Calculated properties

Formula, Space group, System, Theory, Remark, Result, expt.
Ag₂CdSiSeS₃ (011) surface, "P1, no. 1", -, r²SCAN, may be polar, γ_surf 0.40 J/m², -
NaAlP₂S₆, "Fdd2, no. 43", -, HSE, -, calculated smallest direct gap 3.78 eV, -
Ti₂ZnN, "Cmcm, no. 63", -, RPBE, +0.83 eV on another face, RPBE adsorption energy difference ΔE_H − ΔE_OH 0.26 eV, -
Th₂Al₃Si (303̄1) surface, "P6/mmm, no. 191", -, r²SCAN, -, γ_surf 1.32 J/m², -
NdInO₃ (121) surface, "Pnma, no. 62", -, r²SCAN, 4f levels left out, ionization potential (IP) 6.19 eV, -
Ca8Mn8TiSi7O32, Cm, -, HSE, -, magnetic moment 0.00 μ_B/atom, -
MgSiAsP, "I2₁2₁2₁, no. 24", S at an interstitial site (Sᵢ), "the study of a defect (r2SCAN, against HSE06's band edges)", -, "formation energy of the defect with the Fermi level at mid-gap, under growth conditions that favour it 2.88 eV; midgap interstitial formation energy E_form relative to the elemental phase 0.87 eV", -
Cd₃BeSe₄ (110) surface, "I4̄2m, no. 121", -, r2SCAN+rVV10, -, γ_surf 0.52 J/m², -
ordered Cd₀.₆Zn₀.₄Te₀.₂Se₀.₈, "Imm2, no. 44", -, r²SCAN, -, magnetic moment 0.00 μ_B/atom, -
HoNbB₄, "Pbam, no. 55", -, r²SCAN, -, modulus of rigidity 181 GPa; Young's modulus 422 GPa, -
MnIn₁₅Te₈S₁₆, "Cm, no. 8", -, HSEsol, -, calculated energy gap 0.57 eV, -
Zr₄SiC₂, "Cmcm, no. 63", -, "a learned potential, on slabs that it relaxed and DFT didn't", -, "weighted surface energy ⟨γ⟩ from the Wulff construction (slabs optimised with an ML potential, not with DFT) 2.265 J/m²; surface area share of the dominant form in the equilibrium morphology (slabs relaxed by ML potential, not DFT) 44 %; flatness of the equilibrium crystal shape from slabs relaxed with a machine-learning potential rather than DFT 1.02; elongation of the Wulff construction from slabs optimized with a machine learning interatomic potential but not with DFT 1.05; Wulff particle sphericity Ψ (surface slabs relaxed by a machine-learning force field, not DFT) 0.92", -
Te₂SO₇, "Pmn2₁, no. 31", -, r2SCAN+D4, -, magnetic moment 0.00 μ_B/atom, -
Ba₅Sb₂O₂, "Ima2, no. 46", -, r²SCAN, -, V/N 35.2 Å³ per atom, -
Ca5Pd2Sb, I4/mcm, -, r²SCAN, -, crystal density 3.98 g/cm3; energy relative to the most stable decomposition products 24 meV per atom; atomization energy per atom 3.41 eV per atom; density of states at the Fermi level 0.46 per eV per atom, -
LaCu₂Sn₂ (112) surface, "P4/nmm, no. 129", -, r²SCAN, "on (112), C next to La, O to Cu and La", r2SCAN energy of CO₂ fragments coadsorbed on neighboring sites -0.82 eV, -
HfNbO₄, "C2/m, no. 12", neutral Nb vacancy defect (Vac_{Nb}), r²SCAN, -, ΔM_tot per vacancy 1 μB, -
U₂RhGe₂, "C2/m, no. 12", -, r²SCAN, -, modulus of rigidity 41 GPa; Young's modulus 108 GPa, -
YCuTeS, "P2₁/c, no. 14", -, r2SCAN+rVV10, -, calculated energy gap 0.72 eV, -
Ge3TeSe2, P3m1, "neutral Ge vacancy, Ge-rich", r2SCAN+rVV10, -, defect formation enthalpy ΔHf -0.16 eV, -
Ta₂NiRh₅, "Pbam, no. 55", -, the RPA on formation and cohesion (on r2SCAN's orbitals), -, random-phase-approximation (RPA) formation energy -0.58 eV per atom; cohesive energy in the random-phase approximation 6.66 eV per atom, -
Mn₅Ge₃, "P6₃/mcm, no. 193", -, r²SCAN, -, magnetic moment 1.93 μ_B/atom, "saturation moment per atom 1.56 μB (D8_8, 0 K)"
In₂SnS, "I4̄2d, no. 122", -, QSGW, -, minimum direct band gap (QSGW) 0.25 eV, -
BiSb3Se6, P21/m, -, r2SCANh, -, V/N 29.7 Å³ per atom, -